Calculated properties

r2SCAN meta-GGA predicts that H_i in amorphous InGaZnO₄ with a low mass density of 5.53 g/cm³ (charge state -1, H forms a hydroxyl on an O with one Ga (2.09 Å) and two In neighbours (2.32, 2.49 Å), nearest other O 1.74 Å from H) (remark: a learned potential made the glass; this method's wavenumbers just missed their lab check) has an O-H stretching vibration wavenumber without anharmonic correction of 3349 cm^-1, a length of the O–H bond of 0.982 Å and a H Bader charge of 0.61 e.